Computed values

C in Fd-3m, (B_C–Al_C) defect complex, charge +1, spin 1/2, about Cs symmetry, nucleus: C with 4 C at 1.50 to 1.56 Å, 1.5 Å from the atom with the most spin, mean of 2 alike / hybrid DFT (HSE06) (remark: probably depends on the cell's size) / ¹³C isotropic hyperfine parameter a_iso -7.22 MHz / axial component b of the carbon-13 hyperfine tensor (A∥ = a + 2b) 3.56 MHz / net spin within the atom's Voronoi cell 0.018 electrons / site-projected net spin of s character (PAW sphere) -0.001 electrons / p-orbital spin population in the atom's PAW sphere 0.011 electrons
4H-SiC, (Cl_C–Be_Si) defect complex, 4H polytype, charge 0, spin 1/2, on the hexagonal site of C and the quasi-cubic site of Si, about C1 symmetry, nucleus: C with 4 Si at 1.88 to 1.90 Å, 4.4 Å from the atom with the most spin / hybrid DFT (HSE06) / ¹³C isotropic hyperfine parameter a_iso 25.0 MHz / axial component b of the carbon-13 hyperfine tensor (A∥ = a + 2b) 1.55 MHz / net spin within the atom's Voronoi cell 0.016 electrons / site-projected net spin of s character (PAW sphere) 0.004 electrons / p-orbital spin population in the atom's PAW sphere 0.008 electrons